Simulation summary

Compound  Symmetry  System  Functional  Remark  Ionization potential [eV]
Rb3HCl2  -  (11-20)-oriented film, about 9 Å thick ({110} on the underlying cubic axes), with Tl for the outermost Rb  GAM  -  4.00
KBr2  C2/m  (010) surface, 7.4 Å film  vdW-DF-cx  -  5.71
InGa5Te3Se3  -  neutral Se vacancy (site 1 of 3) in a sheet, 36-atom cell  HISS  doubtful  5.66
PbZnSeTe  #156  2D sheet, 2 layers  SOGGA  doubtful  5.36
InSbTe2(10-10) surface  #166  7.7 Å film  DFT-r2SCAN  -  4.55
MgPbS2  C2/m  (100) surface, 14.0 Å film  DFT-PBEsol  -  4.32
NaAg2TlSe2(11-20) surface  #164  8.9 Å film  DFT-r2SCAN  -  4.69
LaAl3O6(001) surface  #15  5.4 Å film  DFT-PBEsol  -  5.60
Au2BrI  -  Cl incorporated on the I sublattice in a sheet, 1 in 9  HISS  doubtful  5.83
LaPtI  -  Te substituting for I in a sheet, 1 in 8  DFT-HSE06  doubtful  4.86
Ga3AlN2As2(010) surface  #8  8.9 Å film  MS0  -  4.74
MgZnS2  Pnma  (001) surface, 20.6 Å film  DFT-HSE06  -  6.34
SrMn2F6(10-11) surface  #162  14.0 Å film  DFT-r2SCAN  -  4.92
CaSn2S5(110) surface  #2  7.7 Å film  vdW-DF  -  6.25
WMoSeTe3  -  neutral Te vacancy (site 1 of 3) in a sheet, 36-atom cell  DFT-HSE06  doubtful  5.44
KGaSe2(001) surface  #15  5.4 Å film  DFT-HSE06  -  5.83
K2MnI5(100) surface  #107  8.3 Å film  TM  -  5.82
alpha-gallia(0001) surface  -  4.5 Å film  DFT (LDA)  -  6.49
Ag3BrI2  Imm2  (100) surface, 11.3 Å film  HSEsol  -  6.63
La3ScO6(010) surface  #38  14.0 Å film  HSE12s+SOC  doubtful: the cell's symmetry or starting geometry may have kept it from a lower structure  5.50
VGaO3  Cmcm  (110) surface, 9.0 Å film  BEEF-vdW  not the ground state  4.96
B2NP(110) surface  #26  7.5 Å film  DFT-HSE06  -  5.69
cadmium cyanamide(11-20) surface  #166  5.3 Å film  GAM  -  4.88
RhNbO4  -  (001)-oriented film, about 13 Å thick (on the ordered crystal's own axes), with Se for the outermost O  DFT-PBEsol  -  5.43